Computed values

DFT-r2SCAN predicts that the (001) Na3AlS3 surface in #14 (S termination above Na) has an E_surf of 0.35 J/m^2.

DFT-r2SCAN gives the (131) Ba7Al4Ge9 surface in #42 (Ge termination above Ba, Ge and Ba) a WF of 2.94 eV.